Computed values

r2SCAN run on orthorhombic dicalcium silicide (Pnma) finished: bulk modulus B_0 = 39 GPa
r2SCAN run on Sc3AlN2 (Cmcm) (remark: the magnetic order is undecided) finished: net spin moment = 0.08 μB per atom
r2SCAN run on BaPdO3 (Pm-3m) finished: bulk modulus B_0 = 134 GPa
PBEsol run on Sr3Ni7N4 (Immm) finished: bulk modulus B_0 = 115 GPa
phonons alone in PBEsol, at 300 K run on La3Ni4Ge4 (Immm) finished: electron mean free path at 300 K = 2.3 nm
r²SCAN+U, with HSE06's ε∞ run on Cs2V5O13 (I4mm) finished: total (electronic + ionic) dielectric constant = 6.5
r²SCAN+U run on inverse spinel nickel gallium oxide (Imma) finished: net spin moment = 0.00 μB per atom
r2SCAN run on Sr7Au3 (P63mc) finished: shear modulus μ = 8 GPa, elastic modulus = 22 GPa
r2SCAN run on Hf6CoSb2 (P-62m) finished: density = 12.48 g/cm3, signed distance to the hull of all other phases (positive above) = -50 meV atom⁻¹, cohesive energy = 5.89 eV atom⁻¹, total DOS at the Fermi energy = 0.54 per eV per atom
r2SCAN run on Sc3Ni2In3 (P-62m), (10-10) surface, no spin finished: E_surf = 1.28 J/m^2
r²SCAN+rVV10 run on Bi4InSe7 (P-3m1) finished: hyperbolic bandwidth = 0.00 eV, CIELAB chroma C*_ab = 8, CIELAB lightness = 74, a* value = 0.00, color coordinate b* = -8, smallest eigenvalue of the plasma frequency tensor = 0.64 eV
r2SCAN run on Mn13Fe2 (P-1) finished: bulk modulus B_0 = 84 GPa
Boltzmann equation in the hybrid HSE06 run on MgHgCd2Se4 (I-42m) finished: coherence fraction κ_C/κ_L at 300 K (HSE06, BTE) = 3.58 %, anisotropy factor κ_lat(max)/κ_lat(min) at T = 300 K from the BTE with the HSE06 hybrid functional = 1.05, lowest directional lattice thermal conductivity at 300 K from the Boltzmann transport equation with HSE06 = 2.40 W/(m K), average phonon broadening relative to mode frequency at 300 K from the BTE with the HSE06 hybrid functional = 2.83 %, directionally averaged HSE06 κ_L at 300 K = 2.5 W/(m K)
r2SCAN run on LuSi2 (Cmcm) finished: heat of formation = -0.48 eV atom⁻¹
r²SCAN+rVV10 run on Ti2InN MAX phase finished: shear modulus μ = 101 GPa, elastic modulus = 250 GPa
r²SCAN+rVV10 run on Mg2RuGe (Fm-3m) finished: density = 5.79 g/cm3, signed distance to the hull of all other phases (positive above) = 387 meV atom⁻¹, cohesive energy = 3.50 eV atom⁻¹, total DOS at the Fermi energy = 0.40 per eV per atom
HSE06 run on G-lanthanum pyrosilicate (P21/c) finished: theoretical smallest direct gap = 6.94 eV, theoretical band gap with SOC = 6.94 eV
r²SCANh run on Zn2SiS4 (I-4) (remark: without LO-TO splitting) finished: highest optical phonon frequency at Γ = 534 cm^-1
strained cells' levels (r²SCAN, without spin-orbit coupling) run on CuZn2GaS4 (I-42m) finished: electron deformation potential = 7.0 eV
r2SCAN run on U2Ga3Al (P63/mmc) finished: theoretical bandgap = 0.00 eV
Boltzmann equation in r²SCAN, with Ca's mass set to 10 run on orthorhombic perovskite calcium hafnium oxide, temperature: 300, mass of: Ca, mass: 10.0 finished: orientation-averaged phonon thermal conductivity at 300 K from the Boltzmann transport equation using r²SCAN and a modified mass for one element = 6.47 W/(m K), maximum directional κ_L at 300 K from the r2SCAN phonon Boltzmann transport equation with one element's mass modified = 7.06 W/(m K), r2SCAN BTE phonon thermal conductivity κ_ph in the direction of poorest heat conduction at 300 K, with one element assigned a different mass = 5.90 W/(m K), r2SCAN-BTE phonon thermal conductivity anisotropy factor (highest/lowest direction) at 300 K after changing the atomic mass of one element = 1.20, direction-averaged κ_L at 300 K without isotope scattering (r2SCAN phonon BTE, modified atomic mass for one element) = 6.51 W/(m K), mean relative phonon linewidth at 300 K (BTE, r2SCAN, one element's mass changed) = 2.30 %
r²SCAN, with independent particles run on La2SnSe (R-3m) finished: film k at 365 nm = 1.62, Re(ñ) of the film at 365 nm = 2.25
r2SCAN run on GeMo2O8 (P2/c) finished: bulk modulus B_0 = 130 GPa
r2SCAN run on 9R perovskite barium metasilicate finished: density = 5.98 g/cm3, signed distance to the hull of all other phases (positive above) = 256 meV atom⁻¹, cohesive energy = 6.03 eV atom⁻¹; vs lab value: BaSiO3 (orthorhombic, P212121): density = 4.399 g/cm³ (298 K)
r²SCAN, with independent particles run on PdAg5 (Cmmm) finished: film k at 193 nm = 1.20, Re(ñ) of the film at 193 nm = 1.17, thickness needed to block 193 nm light to OD 3 = 92 nm
DD-r²SCANH with spin-orbit coupling run on Te2O5 (P21) finished: DD-r²SCANH direct–fundamental gap difference E_g,dir − E_g = 0.25 eV
r2SCAN run on FeSi-type osmium monosilicide (P213) finished: density = 13.46 g/cm3, signed distance to the hull of all other phases (positive above) = -2 meV atom⁻¹, cohesive energy = 6.77 eV atom⁻¹; vs lab value: density = 13.71 g/cm³ (FeSi type)
r2SCAN run on Tl3TaS4 (I-43m) finished: theoretical bandgap = 2.88 eV; vs lab value: band gap = 2.6 eV
r²SCAN with independent particles and HSE06's gap, where absorption reaches 1 per μm run on β-bismuth tetratitanate (remark: by direct transitions alone, 0.65 eV above the indirect gap) finished: absorption onset (α = 1 μm⁻¹) = 4.22 eV
HSE06 run on LiScO2 (lithium scandium oxide) (I41/amd) finished: theoretical bandgap = 5.75 eV
r²SCAN+rVV10 run on SrPdIn6 (P4/mmm), (102) surface finished: E_vac − E_F = 4.10 eV
HSE06 run on Mg6TiO8 (Fm-3m) finished: theoretical smallest direct gap = 5.51 eV